Computed values

Calculations on Sn2ZrS3Te3 (No. 156) with SCAN (remark: doubtful: it includes the strain energy of another functional's geometry) yield a heat of formation of -0.58 eV atom⁻¹.
With PBEsol, we obtain for PtAgSn6 (No. 148) an atomic volume of 24.5 Å³ per atom.
Calculations on Sb2STe2 (No. 166) with r2SCAN+rVV10 yield an atomic volume of 29.9 Å³ per atom.
Calculations on Nb3Ga4 (No. 71) with HSE06 yield a calculated band-gap energy of 0.00 eV.
With r2SCAN, we obtain for Sc3GaO (No. 221) an atomic volume of 16.3 Å³ per atom.
With PBEsol, we obtain for LiNbRhGa (No. 216) (remark: doubtful) an average high-frequency dielectric constant of 25.98 and a static refractive index n(0) averaged over directions of 5.097.
Calculations on PtPbH6 (R-3m) with PBEsol yield a hole effective mass m_h* harmonically averaged over directions of 1.031 mₑ.
With r2SCAN, we obtain for Zr2FeIr2CoAl2 (P-4m2) (remark: doubtful: it includes the strain energy of another functional's geometry) a heat of formation of -0.76 eV atom⁻¹.